amorphous Ga-Zn oxide (Ga:Zn = 5:1), Ga atom (bonded to 4 O; 3.39 Å from the defect) at interstitial H (charge -1; as H on metal; nearest metals Ga at 1.5 Å, Ga at 2.7 Å, Ga at 2.8 Å, Ga at 3.2 Å and Zn at 3.4 Å) | r2SCAN (remark: not checked against measurements; a learned potential made the glass; usually not the lowest form at this charge; without the cell's charged background, about 0.2 eV higher per unit of positive charge; with the core hole its sign may differ) | initial-state Ga 1s binding-energy shift (relative to its element's mean in the defect-free film): 0.23 eV | initial-state Ga 1s binding-energy shift (relative to the same atom without the defect): 0.40 eV
a-InGaZnO (In:Ga:Zn = 1:2:1), Ga atom (bonded to 5 O; to 4 O without the defect; 3.24 Å from the defect) at interstitial H (charge -1; as H on metal; nearest metals Ga at 1.6 Å, Ga at 1.8 Å, Ga at 2.8 Å, In at 3.0 Å and Ga at 3.2 Å) | r2SCAN (remark: not checked against measurements; a learned potential made the glass; usually not the lowest form at this charge; without the cell's charged background, about 0.2 eV higher per unit of positive charge; with the core hole its sign may differ) | initial-state Ga 1s binding-energy shift (relative to its element's mean in the defect-free film): -0.07 eV | initial-state Ga 1s binding-energy shift (relative to the same atom without the defect): -0.23 eV
Ga2O3 in the amorphous phase, Ga atom (bonded to 4 O; 2.96 Å from the defect) at interstitial H (charge +1; as a hydroxyl; nearest metals Ga at 2.4 Å, Ga at 2.5 Å, Ga at 2.7 Å, Ga at 3.0 Å and Ga at 3.5 Å) | r2SCAN (remark: not checked against measurements; a learned potential made the glass; includes a lasting rearrangement of the glass; without the cell's charged background, about 0.2 eV higher per unit of positive charge; with the core hole its sign may differ) | initial-state Ga 1s binding-energy shift (relative to its element's mean in the defect-free film): 0.10 eV | initial-state Ga 1s binding-energy shift (relative to the same atom without the defect): -0.10 eV
amorphous oxide of Ga and Zn in the atomic ratio 1:2, Ga atom (bonded to 4 O; 3.35 Å from the defect) at interstitial H (charge -1; as H on metal; nearest metals Zn at 1.7 Å, Ga at 1.7 Å, Ga at 2.7 Å, Zn at 2.8 Å and Zn at 3.1 Å) | r2SCAN (remark: not checked against measurements; a learned potential made the glass; usually not the lowest form at this charge; without the cell's charged background, about 0.2 eV higher per unit of positive charge; with the core hole its sign may differ) | initial-state Ga 1s binding-energy shift (relative to its element's mean in the defect-free film): -0.11 eV | initial-state Ga 1s binding-energy shift (relative to the same atom without the defect): 0.08 eV
amorphous oxide of Ga and Zn in the atomic ratio 2:1, Ga atom (bonded to 4 O; 3.65 Å from the defect) at an O vacancy holding one H (charge +1; as H on metal; the missing O was bonded to 2 Ga and 2 Zn; nearest metals Zn at 1.9 Å, Ga at 1.9 Å, Zn at 2.4 Å, Ga at 2.4 Å and Zn at 3.4 Å) | r2SCAN (remark: not checked against measurements; a learned potential made the glass; without the cell's charged background, about 0.2 eV higher per unit of positive charge; with the core hole its sign may differ) | initial-state Ga 1s binding-energy shift (relative to its element's mean in the defect-free film): 0.28 eV | initial-state Ga 1s binding-energy shift (relative to the same atom without the defect): -0.03 eV
amorphous oxide of Ga and Zn in the atomic ratio 1:1, Ga atom (with a share of the trapped electrons; neighbours O at 1.87, 1.92 and 1.94 Å; nearest metal Ga at 2.46 Å; 4.96 Å from the defect) at interstitial H (charge -1; as a hydroxyl; nearest metals Zn at 2.4 Å, Zn at 2.5 Å, Ga at 2.6 Å, Ga at 2.8 Å and Zn at 3.0 Å) | r2SCAN (remark: not checked against measurements; a learned potential made the glass; metals trap two of the electrons; includes a lasting rearrangement of the glass; without the cell's charged background, about 0.2 eV higher per unit of positive charge; with the core hole its sign may differ) | initial-state Ga 1s binding-energy shift (relative to its element's mean in the defect-free film): -0.04 eV | initial-state Ga 1s binding-energy shift (relative to the same atom without the defect): -0.03 eV
amorphous In-Ga-Zn oxide (In:Ga:Zn = 1:4:1), Ga atom (bonded to 5 O; 3.73 Å from the defect) at an O vacancy holding one H (charge -1; as H on metal; the missing O was bonded to 1 In, 1 Ga and 1 Zn; nearest metals Ga at 1.7 Å, In at 2.0 Å, Zn at 2.2 Å, Ga at 3.2 Å and Ga at 3.7 Å) | r2SCAN (remark: not checked against measurements; a learned potential made the glass; metals trap two of the electrons, and in HSE06 such forms are almost never as stable as charge +1; without the cell's charged background, about 0.2 eV higher per unit of positive charge; with the core hole its sign may differ) | initial-state Ga 1s binding-energy shift (relative to its element's mean in the defect-free film): 0.00 eV | initial-state Ga 1s binding-energy shift (relative to the same atom without the defect): 0.17 eV
amorphous InGaZnO4 (cooled at 3 K/ps), Ga atom (bonded to 4 O; 3.60 Å from the defect) at an O vacancy (charge +2; the missing O was bonded to 1 Ga and 2 Zn; nearest metals Zn at 2.1 Å, Ga at 2.1 Å, Zn at 2.9 Å, In at 2.9 Å and Ga at 3.1 Å) | r2SCAN (remark: not checked against measurements; a learned potential made the glass; includes a lasting rearrangement of the glass; without the cell's charged background, about 0.2 eV higher per unit of positive charge; with the core hole its sign may differ) | initial-state Ga 1s binding-energy shift (relative to its element's mean in the defect-free film): -0.01 eV | initial-state Ga 1s binding-energy shift (relative to the same atom without the defect): -0.04 eV
a-InGaZnO (In:Ga:Zn = 3:2:1), Ga atom (bonded to 5 O; 3.41 Å from the defect) at an O vacancy (charge +2; the missing O was bonded to 1 In and 2 Ga; nearest metals In at 1.9 Å, Ga at 2.2 Å, Ga at 2.7 Å, Ga at 3.4 Å and Ga at 3.5 Å) | r2SCAN (remark: not checked against measurements; a learned potential made the glass; includes a lasting rearrangement of the glass; without the cell's charged background, about 0.2 eV higher per unit of positive charge; with the core hole its sign may differ) | initial-state Ga 1s binding-energy shift (relative to its element's mean in the defect-free film): -0.04 eV | initial-state Ga 1s binding-energy shift (relative to the same atom without the defect): 0.07 eV
a-InGaZnO (In:Ga:Zn = 2:3:1), Ga atom (neighbours O at 1.87, 1.87 and 1.88 Å; H at 1.58 Å; nearest metal Ga at 3.04 Å; 1.58 Å from the defect) at an O vacancy holding one H (charge +1; as H on metal; the missing O was bonded to 2 Ga and 1 Zn; nearest metals Ga at 1.7 Å, Zn at 2.2 Å, Ga at 2.2 Å, Zn at 2.8 Å and Ga at 3.2 Å) | r2SCAN (remark: not checked against measurements; a learned potential made the glass; includes a lasting rearrangement of the glass; without the cell's charged background, about 0.2 eV higher per unit of positive charge; with the core hole its sign may differ) | initial-state Ga 1s binding-energy shift (relative to its element's mean in the defect-free film): 0.34 eV | initial-state Ga 1s binding-energy shift (relative to the same atom without the defect): 0.11 eV
amorphous oxide of In and Ga in the atomic ratio 2:1, Ga atom (bonded to 4 O; 2.64 Å from the defect) at interstitial H (charge +1; as a hydroxyl; nearest metals In at 2.5 Å, In at 2.6 Å, Ga at 2.6 Å, In at 3.0 Å and In at 3.3 Å) | r2SCAN (remark: not checked against measurements; a learned potential made the glass; without the cell's charged background, about 0.2 eV higher per unit of positive charge; with the core hole its sign may differ) | initial-state Ga 1s binding-energy shift (relative to its element's mean in the defect-free film): -0.28 eV | initial-state Ga 1s binding-energy shift (relative to the same atom without the defect): 0.07 eV
a-InGaZnO (In:Ga:Zn = 3:1:1), Ga atom (with a share of the trapped electrons; neighbours O at 1.84, 1.87 and 1.87 Å; nearest metal In at 2.60 Å; 3.5 Å from the defect) at an O vacancy holding one H (charge -1; as H on metal; the missing O was bonded to 4 In; nearest metals In at 2.2 Å, In at 2.3 Å, In at 2.5 Å, In at 2.6 Å and Ga at 3.5 Å) | r2SCAN (remark: not checked against measurements; a learned potential made the glass; it may ionize in a larger cell; metals trap two of the electrons, and in HSE06 such forms are almost never as stable as charge +1; without the cell's charged background, about 0.2 eV higher per unit of positive charge; with the core hole its sign may differ) | initial-state Ga 1s binding-energy shift (relative to its element's mean in the defect-free film): 0.18 eV | initial-state Ga 1s binding-energy shift (relative to the same atom without the defect): 0.07 eV
a-InGaZnO (In:Ga:Zn = 1:3:6), Ga atom (bonded to 4 O; 3.26 Å from the defect) at an O vacancy (charge +2; the missing O was bonded to 2 Ga and 2 Zn; nearest metals Zn at 2.1 Å, Ga at 2.5 Å, Zn at 2.5 Å, Ga at 3.3 Å and Ga at 3.3 Å) | r2SCAN (remark: not checked against measurements; a learned potential made the glass; includes a lasting rearrangement of the glass; without the cell's charged background, about 0.2 eV higher per unit of positive charge; with the core hole its sign may differ) | initial-state Ga 1s binding-energy shift (relative to its element's mean in the defect-free film): 0.20 eV | initial-state Ga 1s binding-energy shift (relative to the same atom without the defect): -0.31 eV
amorphous In-Ga-Zn oxide (In:Ga:Zn = 2:1:1), Ga atom (neighbours O at 1.80, 1.85, 1.89 and 1.93 Å; nearest metal In at 2.92 Å; 1.67 Å from the defect) at an O vacancy (charge +2; the missing O was bonded to 1 In and 2 Ga; nearest metals Ga at 1.7 Å, Ga at 2.2 Å, In at 2.3 Å, Zn at 3.1 Å and In at 3.3 Å) | r2SCAN (remark: not checked against measurements; a learned potential made the glass; includes a lasting rearrangement of the glass; without the cell's charged background, about 0.2 eV higher per unit of positive charge; with the core hole its sign may differ) | initial-state Ga 1s binding-energy shift (relative to its element's mean in the defect-free film): 0.32 eV | initial-state Ga 1s binding-energy shift (relative to the same atom without the defect): 0.62 eV
amorphous oxide of In and Ga in the atomic ratio 1:1, Ga atom (bonded to 4 O; to 5 O without the defect; 2.39 Å from the defect) at an O vacancy (charge 0; the missing O was bonded to 3 Ga; nearest metals Ga at 1.5 Å, Ga at 1.6 Å, Ga at 2.4 Å, In at 3.4 Å and Ga at 3.4 Å) | r2SCAN (remark: not checked against measurements; a learned potential made the glass; with the core hole its sign may differ) | initial-state Ga 1s binding-energy shift (relative to its element's mean in the defect-free film): 0.11 eV | initial-state Ga 1s binding-energy shift (relative to the same atom without the defect): 0.13 eV